Computed values

When a titanium-on-hafnium antisite defect (Ti_{Hf}) in ordered Hf0.5Ti0.5O2 (space group P2/c) (at the chemical potential limit most favorable to the defect) is calculated with r2SCAN with HSE06 band edges, the formation energy in the 0 charge state with the Fermi level at the valence band maximum is 0.85 eV and the formation energy in the -1 charge state with the Fermi level at the valence band maximum is 4.48 eV. We ran DFT (r2SCAN) on PbMgO3 (space group R3c) and found that its root-mean-square displacement of Pb along one axis at 0 K is 0.028 angstrom, its root-mean-square displacement of Mg along one axis at 0 K is 0.049 angstrom and its root-mean-square displacement of O along one axis at 0 K is 0.054 angstrom. We ran r2SCAN with HSE06 band edges on an oxygen substitutional on nitrogen (O_{N}) in Cs2Pd(N3)4 (space group P21/c) (Wyckoff 4e, x = 0.23, y = 0.52, z = 0.08, equilibrated with the competing phases the compound would decompose into) and found that its formation energy in the +1 charge state with the Fermi level at the valence band maximum is -0.35 eV. We ran DFT (r2SCAN) on Hf8C3N4 (space group C2/m) and found that its width of the hyperbolic region is 0.00 eV. We ran r2SCAN+rVV10 on strontium calcium phosphide (Sr3Ca2P3) (space group P63/mcm) and found that its formation energy relative to the convex hull is 31 meV per atom and its E_coh is 3.83 eV atom⁻¹. We ran DFT (r2SCAN) on a-SrO on gallium nitride (remark: a learned potential made the glass) and found that its insulator density is 4.264 g cm⁻³ and its optical dielectric constant of the insulator is 3.365. When Cu2ZnSnTe3Se (space group Cm) is calculated with r2SCAN+rVV10, the rms displacement of Se along the a axis at 298 K is 0.104 angstrom, the rms vibrational amplitude of Se in the b direction at 298 K is 0.110 angstrom and the Se c-axis RMS displacement at 298 K is 0.103 angstrom. We ran DFT (r2SCAN) on V3NiIr2 (space group Cmmm) and found that its Ir quadrupolar coupling constant CQ (absolute value) is 100 MHz and its Ir NQR frequency ν_NQR (highest line) is 50.8 MHz. We ran r2SCAN+rVV10 with HSE06 band edges on an iron substitutional on tellurium (Fe_{Te}) in smirnite (Bi2O2(TeO3)) and found that its (0/1-) acceptor level above the valence band is 1.60 eV and its (0/1-) acceptor level below the conduction band is 1.54 eV. We ran r2SCAN+SOC on MnCu3 (space group Pm-3m) and found that its anisotropy constant K is -0.70 MJ/m³ and its magnetic anisotropy energy (MAE) is -0.22 meV per magnetic atom. We ran r2SCAN with HSE06 band edges on a tantalum-on-aluminum antisite defect (Ta_{Al}) in aluminum tantalum oxide (AlTaO4) (space group Pbcn) (at the chemical potential limit most favorable to the defect) (remark: further charges may be stable) and found that its formation energy in the 0 charge state with the Fermi level at the valence band maximum is 1.43 eV. When intermetallic FeNi2Pd9 (space group P4/mmm) is calculated with DFT (r2SCAN), the spin polarization ratio at the Fermi level is -59 %. When Fr2MnBr5 (space group I4mm) is calculated with r2SCAN+SOC, the local orbital moment on Mn for spin quantisation along the a axis is 0.031 μB. When intermetallic CaAu2 (space group Imma) is calculated with DFT (r2SCAN), the luminous transmittance of a 10 nm thick film is 31 %. When SrMo3O6(PO4)2 (space group P21/m) (temp. 300 K) is calculated with r2SCAN+U, the v_median of heat carriers along the axis of largest κ is 2.0 km/s and the median phonon lifetime (heat-carrying modes, κ_max direction) is 4.0 ps. When intermetallic Sc2MoCr (space group P4mm) is calculated with DFT (r2SCAN), the Néel temperature TN is 309 K and the mean-field estimate of the ordering temperature is 470 K.